Computed values

Q: What does DFT (PBE) give for a two-dimensional crystal of Bi2Te3 (under an in-plane biaxial strain of +0.75%)?
A: The elastic strain energy is 0.538 meV per atom and the mean in-plane 2D stress (positive = tensile) is 0.472 N/m.

Q: What does MACE-MPA-0+D3(BJ) (machine-learned potential) give for Ru2PtNiGe4 in Pm (-0.8% biaxial strain in the (001) plane)?
A: The elastic strain energy is 1.493 meV per atom and the mean biaxial stress (tension positive) is -2.061 GPa.

Task: estimate the SevenNet-l3i5 (machine-learned potential) result for half-Heusler YbNiSb (+2.4% biaxial strain in (001), no Poisson relaxation).
Answer: elastic strain energy 12.88 meV per atom and mean biaxial stress (tension positive) 3.743 GPa

Task: estimate the revPBE+D3(BJ) result for CdHgSeTe in Pmm2 (biaxial ε_∥ = -3%, (001) plane).
Answer: elastic strain energy 6.061 meV per atom and mean biaxial stress (tension positive) -1.048 GPa

Q: What does PET-OMat-S (machine-learned potential) give for Sc4GeAlC2 in P-6m2 (-3% uniaxial strain along [0001])?
A: The elastic strain energy is 8.870 meV per atom and the uniaxial stress (+ tensile, − compressive) is -5.244 GPa.

Task: estimate the PET-OMAD-S+D3(BJ) (machine-learned potential) result for ordered Mg0.75Zn0.25O in C2/m (biaxial ε_∥ = -1.2%, (001) plane).
Answer: elastic strain energy 3.101 meV per atom and mean biaxial stress (tension positive) -4.535 GPa

Q: What does PET-OMAD-S (machine-learned potential) give for pyrochlore La2Ti2O7 in Fd-3m (+3% uniaxial strain along [110])?
A: The elastic strain energy is 5.198 meV per atom and the uniaxial stress (+ tensile, − compressive) is 4.024 GPa.

Q: What does optB88-vdW give for trigonal Se in P3221 (biaxial ε_∥ = -2.4%, (0001) plane)?
A: The elastic strain energy is 3.420 meV per atom and the mean biaxial stress (tension positive) is -0.884 GPa.

Task: estimate the LAK result for ordered Sn0.5Ge0.25Si0.25 in P3m1 (biaxial ε_∥ = -0.75%, (0001) plane).
Answer: elastic strain energy 1.440 meV per atom and mean biaxial stress (tension positive) -1.077 GPa

Task: estimate the MACE-MPA-0 (machine-learned potential) result for PbSnSeTe in P4/mmm (biaxial ε_∥ = -1.5%, (001) plane).
Answer: elastic strain energy 4.797 meV per atom and mean biaxial stress (tension positive) -1.677 GPa

Task: estimate the DFT (PBE) result for TiNiSi in F-43m (-1.2% biaxial strain in the (110) plane).
Answer: elastic strain energy 4.588 meV per atom and mean biaxial stress (tension positive) -4.053 GPa

Q: What does DFT (PBEsol) give for tetragonal PbTiO3 in P4mm (+0.8% biaxial strain in the (001) plane)?
A: The elastic strain energy is 0.866 meV per atom and the mean biaxial stress (tension positive) is 1.314 GPa.

Task: estimate the DFT (r2SCAN) result for LaLuO3 in P3m1 (+2% uniaxial strain parallel to [0001]).
Answer: elastic strain energy 1.786 meV per atom and uniaxial stress (+ tensile, − compressive) 2.284 GPa

Q: What does PET-OMat-S+D3(BJ) (machine-learned potential) give for Mo2S3Te in P3m1 (-1.5% uniaxial strain along [0001])?
A: The elastic strain energy is 0.764 meV per atom and the uniaxial stress (+ tensile, − compressive) is -0.844 GPa.

Q: What does PET-OMat-S (machine-learned potential) give for a two-dimensional crystal of ordered PtS0.5Te0.5 (uniaxial ε = -1% along the shortest lattice translation)?
A: The elastic strain energy is 0.405 meV per atom and the uniaxial stress as force per unit width (positive for tension) is -0.484 N/m.

Q: What does Stillinger-Weber (force field) give for a two-dimensional crystal of ordered WSe1.5Te0.5 (under an in-plane biaxial strain of +3.2%)?
A: The elastic strain energy is 27.30 meV per atom and the mean in-plane 2D stress (positive = tensile) is 3.954 N/m.

Q: What does PET-OMat-S (machine-learned potential) give for AgAl in P-6m2 (biaxial ε_∥ = -0.8%, (0001) plane)?
A: The elastic strain energy is 0.820 meV per atom and the mean biaxial stress (tension positive) is -0.983 GPa.

Q: What does SevenNet-0 (machine-learned potential) give for Ti3CrMo2N6 in P-6 (biaxial ε_∥ = -0.75%, (0001) plane)?
A: The elastic strain energy is 1.295 meV per atom and the mean biaxial stress (tension positive) is -2.564 GPa.

Q: What does DFT (PBEsol) give for ordered Ge0.125Si0.875 in R3 (biaxial ε_∥ = +0.8%, (0001) plane)?
A: The elastic strain energy is 1.401 meV per atom and the mean biaxial stress (tension positive) is 1.493 GPa.

Q: What does PET-OMAD-S (machine-learned potential) give for Ca2SeTe in R-3m (-2% biaxial strain in the (10-10) plane)?
A: The elastic strain energy is 6.224 meV per atom and the mean biaxial stress (tension positive) is -1.800 GPa.

Task: estimate the PBE+D3(BJ) result for Cu2WS2Se2 in Fmm2 (+0.8% uniaxial strain along [010]).
Answer: elastic strain energy 0.244 meV per atom and uniaxial stress (+ tensile, − compressive) 0.508 GPa

Q: What does PET-OMAD-S+D3(BJ) (machine-learned potential) give for RbKHgO2 in I4mm (+2.4% uniaxial strain along [001], other dimensions held)?
A: The elastic strain energy is 3.274 meV per atom and the uniaxial stress (+ tensile, − compressive) is 1.922 GPa.

Q: What does DFT (PBEsol) give for CaMgFeH6 in F-43m (-0.75% biaxial strain in the (110) plane)?
A: The elastic strain energy is 0.638 meV per atom and the mean biaxial stress (tension positive) is -1.196 GPa.

Q: What does DFT (PBEsol) give for GeSi2 in P3m1 (biaxial ε_∥ = -2.4%, (11-20) plane)?
A: The elastic strain energy is 14.73 meV per atom and the mean biaxial stress (tension positive) is -4.700 GPa.